{"compound": "Ba₃Fe₂S₆", "space_group": "I4/mmm", "method": "HSE06", "remark": "not the ground state", "heat of formation [eV per atom]": -1.54}
{"compound": "Sc₄Ga₅Si₃", "space_group": "Cm", "method": "AM05", "heat of formation [eV per atom]": -0.50}
{"compound": "Mg3AuZn2", "space_group": "P4/mmm", "method": "r²SCAN+D3(BJ)+SOC", "heat of formation [eV per atom]": -0.26}
{"compound": "C₂SiGe₃", "space_group": "Imm2", "method": "rev-vdW-DF2", "remark": "doubtful: it includes the strain energy of another functional's geometry", "heat of formation [eV per atom]": 0.78}
{"compound": "KNaTeCl₆", "space_group": "P312", "method": "PET-OMAD-S (machine-learned potential)", "heat of formation [eV per atom]": -1.23}
{"compound": "Zr₂PdN", "space_group": "R3m", "method": "PET-OMAD-S (machine-learned potential)", "heat of formation [eV per atom]": -1.24}
{"compound": "K₂HSI", "space_group": "P2₁/m", "method": "LDA", "heat of formation [eV per atom]": -1.24}
{"compound": "Ga4Al3Sb4As3", "space_group": "R3m", "method": "MACE-MPA-0 (machine-learned potential)", "heat of formation [eV per atom]": -0.25}
{"compound": "TlAlPAs", "space_group": "R3m", "method": "SCAN+rVV10", "heat of formation [eV per atom]": -0.21}
{"compound": "PbCdSn₂S₄", "space_group": "C2/m", "method": "PBEsol", "heat of formation [eV per atom]": -0.50}
{"compound": "SrCa₂P₂", "space_group": "P3̄m1", "method": "PBEsol", "heat of formation [eV per atom]": -1.16}
{"compound": "BaAlSiF", "space_group": "P4/nmm", "method": "PET-MAD-S 1.6 (machine-learned potential)", "heat of formation [eV per atom]": -1.83}
{"compound": "Cu₈Ge", "space_group": "I4/mmm", "method": "r²SCAN-L", "remark": "doubtful: it includes the strain energy of another functional's geometry", "heat of formation [eV per atom]": 0.02}
{"compound": "CaLa₂PtO", "space_group": "P4/mmm", "method": "PBEsol", "heat of formation [eV per atom]": -1.46}
{"compound": "TiIr₂Ga", "space_group": "I4/mmm", "method": "r²SCAN+SOC", "heat of formation [eV per atom]": -0.85}
{"compound": "PtCuIn₄", "space_group": "I422", "method": "PET-OMat-S (machine-learned potential)", "heat of formation [eV per atom]": -0.20}
{"compound": "ZrHgS₂", "space_group": "R3̄m", "method": "LDA", "remark": "doubtful: it includes the strain energy of another functional's geometry", "heat of formation [eV per atom]": -1.17}
{"compound": "BaCuSn₃", "space_group": "I4mm", "method": "r²SCAN+rVV10", "heat of formation [eV per atom]": -0.46}
{"compound": "Hf₂RuNi", "space_group": "P4/mmm", "method": "MS-PBEl", "remark": "doubtful: it includes the strain energy of another functional's geometry", "heat of formation [eV per atom]": -0.61}
{"compound": "Ga₄Si", "space_group": "I4/m", "method": "HSE06", "heat of formation [eV per atom]": 0.22}
{"compound": "In8SnPb", "space_group": "C2/m", "method": "SG4", "heat of formation [eV per atom]": -0.01}
{"compound": "Te₂AsPSe", "space_group": "C2/m", "method": "PBEsol", "remark": "doubtful: it includes the strain energy of another functional's geometry", "heat of formation [eV per atom]": 0.00}
{"compound": "PtPbAsO₆", "space_group": "P312", "method": "r2SCAN", "heat of formation [eV per atom]": -1.04}
{"compound": "Ta₃CN₂", "space_group": "Cm", "method": "TPSS", "remark": "doubtful: it includes the strain energy of another functional's geometry", "heat of formation [eV per atom]": -0.92}